{"formula": "Si-III", "case": "sheared by +3.6% between the [001] and [110] axes", "xc": "MS-B86bl", "ΔE vs. the undeformed cell [meV atom⁻¹]": 5.188, "shear stress σs [GPa]": 2.544}
{"formula": "trigonal GeSi2", "sg": "P3m1", "case": "uniaxial [0001] strain of -1.2%", "xc": "MS1", "ΔE vs. the undeformed cell [meV atom⁻¹]": 2.044, "longitudinal stress in uniaxial tension (+) or compression (−) [GPa]": -2.546}
{"formula": "cubic C2GeSc6Si", "sg": "Fm-3m", "case": "under biaxial strain of +1.6% in the (001) plane, other dimensions fixed", "xc": "SevenNet-0 (machine-learned potential)", "ΔE vs. the undeformed cell [meV atom⁻¹]": 5.581, "avg. in-plane stress (+ = tension) [GPa]": 3.035}
{"formula": "tetragonal AgCuMgSnTe4", "sg": "I-4", "case": "uniaxial [001] strain of +2%", "xc": "GGA-PBEsol", "ΔE vs. the undeformed cell [meV atom⁻¹]": 1.038, "longitudinal stress in uniaxial tension (+) or compression (−) [GPa]": 0.549}
{"formula": "tetragonal In3NaP2Te2", "sg": "P-4m2", "case": "under biaxial strain of -1% in the (001) plane", "xc": "r2SCAN+rVV10", "ΔE vs. the undeformed cell [meV atom⁻¹]": 1.225, "avg. in-plane stress (+ = tension) [GPa]": -0.643}
{"formula": "trigonal ordered Ga0.5Al0.5N", "sg": "P3m1", "case": "under biaxial strain of -1.2% in the (10-10) plane", "xc": "GGA-PBEsol", "ΔE vs. the undeformed cell [meV atom⁻¹]": 4.259, "avg. in-plane stress (+ = tension) [GPa]": -4.861}
{"formula": "hexagonal ordered Si0.5Ge0.5", "sg": "P-6m2", "case": "under biaxial strain of -0.5% in the (0001) plane", "xc": "DFT-LDA", "ΔE vs. the undeformed cell [meV atom⁻¹]": 0.725, "avg. in-plane stress (+ = tension) [GPa]": -1.081}
{"formula": "monoclinic BeHgS2Se2Zn2", "sg": "P2", "case": "sheared by +3% between the [001] and [010] axes", "xc": "r2SCAN meta-GGA", "ΔE vs. the undeformed cell [meV atom⁻¹]": 2.280, "shear stress σs [GPa]": 1.157}
{"formula": "tetragonal rutile O2Sn", "case": "uniaxial [110] strain of +1.6%", "xc": "r2SCAN meta-GGA", "ΔE vs. the undeformed cell [meV atom⁻¹]": 3.378, "longitudinal stress in uniaxial tension (+) or compression (−) [GPa]": 5.510}
{"formula": "tetragonal Ga2InP3", "sg": "I-4m2", "case": "under biaxial strain of +3% in the (001) plane, other dimensions fixed", "xc": "PET-OMat-S (machine-learned potential)", "ΔE vs. the undeformed cell [meV atom⁻¹]": 18.30, "avg. in-plane stress (+ = tension) [GPa]": 4.051}
{"formula": "rhombohedral LiO6Pb2Sc", "sg": "R3", "case": "uniaxial [11-20] strain of -0.8%", "xc": "r2SCAN meta-GGA", "ΔE vs. the undeformed cell [meV atom⁻¹]": 0.372, "longitudinal stress in uniaxial tension (+) or compression (−) [GPa]": -1.173}
{"formula": "tetragonal AgGaSe4Zn2", "sg": "I-42m", "case": "uniaxial [110] strain of +2.4%", "xc": "r2SCAN meta-GGA", "ΔE vs. the undeformed cell [meV atom⁻¹]": 2.765, "longitudinal stress in uniaxial tension (+) or compression (−) [GPa]": 1.546}
{"formula": "rhombohedral CdHgS4Zn2", "sg": "R3m", "case": "-4.5% [11-20] uniaxial strain, lateral dimensions fixed", "xc": "r2SCAN meta-GGA", "ΔE vs. the undeformed cell [meV atom⁻¹]": 14.33, "longitudinal stress in uniaxial tension (+) or compression (−) [GPa]": -4.606}
{"formula": "monoclinic Br4Cs2Pb", "sg": "C2/m", "case": "under biaxial strain of -2% in the (010) plane", "xc": "r2SCAN+rVV10", "ΔE vs. the undeformed cell [meV atom⁻¹]": 2.896, "avg. in-plane stress (+ = tension) [GPa]": -0.601}
{"formula": "wurtzite TeZn", "sg": "P63mc", "case": "uniaxial [0001] strain of +3%", "xc": "DFT-LDA", "ΔE vs. the undeformed cell [meV atom⁻¹]": 6.723, "longitudinal stress in uniaxial tension (+) or compression (−) [GPa]": 2.871}
{"formula": "trigonal ordered Sc0.5In0.5N", "sg": "P3m1", "case": "uniaxial [1-100] strain of -1.5%", "xc": "DFT-LDA", "ΔE vs. the undeformed cell [meV atom⁻¹]": 1.366, "longitudinal stress in uniaxial tension (+) or compression (−) [GPa]": -1.982}
{"formula": "tetragonal BeGe2MgP4", "sg": "I-4", "case": "under biaxial strain of -2% in the (110) plane", "xc": "PET-OMAD-S (machine-learned potential)", "ΔE vs. the undeformed cell [meV atom⁻¹]": 7.212, "avg. in-plane stress (+ = tension) [GPa]": -2.979}
{"formula": "AlRhF6", "sg": "R-3", "case": "+1.5% uniaxial strain along [1-100]", "xc": "MACE-MPA-0+D3(BJ) (machine-learned potential)", "ΔE vs. the undeformed cell [meV atom⁻¹]": 0.431, "longitudinal stress in uniaxial tension (+) or compression (−) [GPa]": 0.785}
{"formula": "rock salt BaO", "case": "under biaxial strain of -0.5% in the (110) plane", "xc": "PET-OMAD-S+D3(BJ) (machine-learned potential)", "ΔE vs. the undeformed cell [meV atom⁻¹]": 0.436, "avg. in-plane stress (+ = tension) [GPa]": -0.694}
{"formula": "hexagonal ordered Ba0.5Ca0.5As", "sg": "P-6m2", "case": "uniaxial [1-100] strain of -1%", "xc": "GGA-PBEsol", "ΔE vs. the undeformed cell [meV atom⁻¹]": 0.560, "longitudinal stress in uniaxial tension (+) or compression (−) [GPa]": -0.557}
{"formula": "SnGe3Si6", "sg": "Imm2", "case": "+3% biaxial strain in the (100) plane", "xc": "GGA-PBEsol", "ΔE vs. the undeformed cell [meV atom⁻¹]": 20.04, "avg. in-plane stress (+ = tension) [GPa]": 4.748}
{"formula": "trigonal GeO6SiSn", "sg": "P312", "case": "under biaxial strain of -4.5% in the (0001) plane", "xc": "SevenNet-l3i5 (machine-learned potential)", "ΔE vs. the undeformed cell [meV atom⁻¹]": 58.64, "avg. in-plane stress (+ = tension) [GPa]": -22.29}
{"formula": "triclinic C4GePb2Si2Sn", "sg": "P1", "case": "uniaxial [001] strain of +0.5%", "xc": "OFR2", "ΔE vs. the undeformed cell [meV atom⁻¹]": 0.211, "longitudinal stress in uniaxial tension (+) or compression (−) [GPa]": 1.029}
{"formula": "monoclinic AgO3Ta", "sg": "C2/m", "case": "under biaxial strain of +0.8% in the (010) plane", "xc": "GGA-PBEsol", "ΔE vs. the undeformed cell [meV atom⁻¹]": 0.995, "avg. in-plane stress (+ = tension) [GPa]": 1.380}
{"formula": "α-quartz O2Si", "sg": "P3221", "case": "under biaxial strain of -1% in the (0001) plane", "xc": "PET-OMAD-S (machine-learned potential)", "ΔE vs. the undeformed cell [meV atom⁻¹]": 0.667, "avg. in-plane stress (+ = tension) [GPa]": -0.825}
{"formula": "Cd5S2Se3", "sg": "R3m", "case": "-0.5% biaxial strain in the (0001) plane", "xc": "PET-OMat-S (machine-learned potential)", "ΔE vs. the undeformed cell [meV atom⁻¹]": 0.341, "avg. in-plane stress (+ = tension) [GPa]": -0.405}
{"formula": "cubic CaF2", "case": "uniaxial [110] strain of +1.5%", "xc": "GGA-PBEsol", "ΔE vs. the undeformed cell [meV atom⁻¹]": 0.886, "longitudinal stress in uniaxial tension (+) or compression (−) [GPa]": 1.422}
{"formula": "MgSnN2", "sg": "I-42d", "case": "+1% uniaxial strain along [100]", "xc": "GGA-PBEsol", "ΔE vs. the undeformed cell [meV atom⁻¹]": 0.342, "longitudinal stress in uniaxial tension (+) or compression (−) [GPa]": 0.878}
{"formula": "monoclinic Ba2Cd2Cu2S5", "sg": "C2/m", "case": "uniaxial [001] strain of +2%", "xc": "r2SCAN meta-GGA", "ΔE vs. the undeformed cell [meV atom⁻¹]": 1.533, "longitudinal stress in uniaxial tension (+) or compression (−) [GPa]": 0.993}
{"formula": "KLaTi2O6", "sg": "C2/m", "case": "+2% uniaxial strain along [010]", "xc": "MACE-MPA-0 (machine-learned potential)", "ΔE vs. the undeformed cell [meV atom⁻¹]": 2.883, "longitudinal stress in uniaxial tension (+) or compression (−) [GPa]": 2.703}
{"formula": "monoclinic As2GaIn5Sb4", "sg": "C2", "case": "under biaxial strain of +4.5% in the (001) plane, other dimensions fixed", "xc": "SOGGA", "ΔE vs. the undeformed cell [meV atom⁻¹]": 39.97, "avg. in-plane stress (+ = tension) [GPa]": 4.183}
{"formula": "monoclinic AsNbPTa", "sg": "Pc", "case": "under biaxial strain of +0.5% in the (010) plane", "xc": "SevenNet-l3i5 (machine-learned potential)", "ΔE vs. the undeformed cell [meV atom⁻¹]": 1.006, "avg. in-plane stress (+ = tension) [GPa]": 1.873}